PET-OMat-S+D3(BJ) (machine-learned potential) run on SrMg5As4 in P-3m1 (remark: without LO-TO splitting) finished: highest zone-center phonon frequency = 292 cm⁻¹
r²SCAN+SOC run on HfNbInC in P-3m1 finished: volume = 16.6 Å³ per atom
r2SCAN run on WNi2 in Immm, -1% biaxial strain in the (001) plane finished: density of states within about 0.2 eV of the Fermi level = 0.557 states/eV per atom, mean Fermi velocity = 4.383 10⁵ m/s, energy relative to the unstrained cell = 3.891 meV/atom, mean in-plane stress, positive in tension = -5.276 GPa
PBEsol+U run on ordered Hf0.5Zr0.5IrAs in P-4m2 finished: elastic constant C44 = 73.83 GPa, Poisson's ratio (Hill average) = 0.335, longitudinal speed of sound in a polycrystal = 4.680 km/s, transverse speed of sound in a polycrystal = 2.330 km/s, elastic Debye temperature = 293.2 K